DFT results

hexagonal Ge3Si (P-6m2, No. 187) by DFT (LDA) -> lowest optical phonon at the zone centre (negative if imaginary) 53.01 cm⁻¹
SiBr3 (C2/m) by CHGNet 0.3.0+D3(BJ) (machine-learned potential) -> lowest optical phonon at the zone centre (negative if imaginary) 12.69 cm⁻¹
trigonal GaIn3N3As (P3m1, No. 156), under biaxial strain of -1% in the (11-20) plane by SevenNet-0 (machine-learned potential) (remark: doubtful: it relaxed to a cell whose proportions differ from the given one's by over 8%) -> lowest optical phonon at the zone centre (negative if imaginary) 28.19 cm⁻¹
cubic PbF2 (lead(II) fluoride) (Fm-3m, No. 225) by DFT (PBE) -> lowest optical phonon at the zone centre (negative if imaginary) 94.28 cm⁻¹, mean electronic relative permittivity 3.283, long-wavelength refractive index (mean over directions) 1.812, birefringence (extraordinary less ordinary index) 0.000 [measured: electronic permittivity 2.9 (fluorite, approximate value), refractive index 1.7649 (cubic, single crystal, at 600 nm)]
Sr2MgWO6 (I4/m), -2% biaxial strain in the (001) plane by DFT (r2SCAN) -> lowest optical phonon at the zone centre (negative if imaginary) 91.44 cm⁻¹, mean electronic relative permittivity 4.072, long-wavelength refractive index (mean over directions) 2.018, birefringence (extraordinary less ordinary index) 0.017
rhombohedral HgPbSeTe (R3m, No. 160) by DFT (PBE) -> lowest optical phonon at the zone centre (negative if imaginary) 17.54 cm⁻¹
theta-aluminum oxide, (001) in-plane biaxial strain of +3%, no out-of-plane cell relaxation by PET-OMAD-S+D3(BJ) (machine-learned potential) -> lowest optical phonon at the zone centre (negative if imaginary) 186.4 cm⁻¹
trigonal Cu2Li (P-3m1, No. 164), lattice parameters set to LiAg2 values by PET-OMAD-S (machine-learned potential) -> lowest optical phonon at the zone centre (negative if imaginary) -134.2 cm⁻¹
rhombohedral Al4NiPt3 (R3, No. 146), under biaxial strain of +0.5% in the (0001) plane by EAM (force field) -> lowest optical phonon at the zone centre (negative if imaginary) 51.76 cm⁻¹
Bi3SbTe6 (R-3m) by PBE+D3(BJ) -> lowest optical phonon at the zone centre (negative if imaginary) 35.32 cm⁻¹
monoclinic WSnO5 (Pm, No. 6) by PET-OMat-S (machine-learned potential) -> lowest optical phonon at the zone centre (negative if imaginary) 51.18 cm⁻¹
monoclinic Sn6WTi (C2/m, No. 12) by PET-OMat-S (machine-learned potential) -> lowest optical phonon at the zone centre (negative if imaginary) -124.5 cm⁻¹